DFT results

[PBEsol+SOC] Mn2Sn (space group P4/nmm) (remark: doubtful): density of states within about 0.2 eV of the Fermi level = 0.926 states/eV per atom, largest spin moment on one atom = 2.655 μB, largest orbital moment on one atom, in size = 0.023 μB
[MS-PBEl] PtNiSi2 (space group Pmn21): density of states within about 0.2 eV of the Fermi level = 0.281 states/eV per atom
[DFT-r2SCAN] Ta2W3Ru4 (space group P-3m1), in the Ta2W3Mo4 lattice (remark: doubtful): density of states within about 0.2 eV of the Fermi level = 1.070 states/eV per atom
[DFT-r2SCAN] Ta2WAl3 (space group R-3m), in the Hf2WAl3 lattice: density of states within about 0.2 eV of the Fermi level = 0.613 states/eV per atom, Drude plasma energy (mean over directions) = 3.857 eV, Drude plasma energy (in the basal plane) = 3.889 eV, Drude plasma energy (along c) = 3.791 eV, resistivity times mean free path, ρλ (mean over directions) = 13.88 10⁻¹⁶ Ω m², resistivity times mean free path, ρλ (in the basal plane) = 13.82 10⁻¹⁶ Ω m²
[LDA (VWN)] SrZn4Si3 (space group P4/mmm): density of states within about 0.2 eV of the Fermi level = 0.232 states/eV per atom
[DFT-PBEsol] W3Ru (space group Immm): density of states within about 0.2 eV of the Fermi level = 0.823 states/eV per atom, mean Fermi velocity = 4.194 10⁵ m/s, Drude plasma energy (mean over directions) = 5.975 eV, resistivity times mean free path, ρλ (mean over directions) = 7.464 10⁻¹⁶ Ω m²
[optB86b-vdW] Y3InS (space group Pm-3m): density of states within about 0.2 eV of the Fermi level = 0.489 states/eV per atom
[DFT (LDA)] AlB2-type yttrium disilicide, uniaxial strain ε = +3.6% along [1-100]: density of states within about 0.2 eV of the Fermi level = 0.486 states/eV per atom, mean Fermi velocity = 7.166 10⁵ m/s, uniaxial stress, positive in tension = -1.268 GPa
[DFT-r2SCAN] CoNiZnSn (space group F-43m): density of states within about 0.2 eV of the Fermi level = 0.261 states/eV per atom, mean Fermi velocity = 8.238 10⁵ m/s, spin polarisation near the Fermi level = 10.39 %, largest spin moment on one atom = 1.326 μB
[DFT-PBEsol] YTiO (space group P4/nmm), on the lattice of ScTiO: density of states within about 0.2 eV of the Fermi level = 0.797 states/eV per atom
[r2SCAN+rVV10+SOC] ordered Zn0.75Cd0.25 (space group Pm-3m): density of states within about 0.2 eV of the Fermi level = 0.303 states/eV per atom
[DFT-HSE06] CaRhSiN (space group P4/nmm): density of states within about 0.2 eV of the Fermi level = 0.122 states/eV per atom